First-principles data

With r2SCAN+rVV10, we obtain for monoclinic HfO2 of space group P21/c doped with La (3.12% of cation sites) and Y (3.12% of cation sites), compensated by vacancies on 1.56% of O sites (σ = 0, single SQS configuration, Hf30LaYO63) (remark: not checked against measurements) a mean electronic dielectric constant of 4.55.